Task: estimate the r2SCAN+rVV10 result for polar o-HfO2 (011) (bulk Pmn2_1, free-standing slab, 4 cation layers) (orientation given for a 3.4 × 5.1 × 3.8 Å bulk cell, uncapped, face labels follow the film's initial, as-cut polarization) (remark: not checked against measurements; the film left that phase as it relaxed, and what it became depends on the search).
Answer: excess stress per surface in the direction of the 6.81 Å cell edge (positive values tensile) 6.04 N/m, excess stress per surface transverse to the 6.81 Å cell edge (positive values tensile) -0.51 N/m and absolute excess shear stress per surface along the 6.81 Å lattice vector 1.73 N/m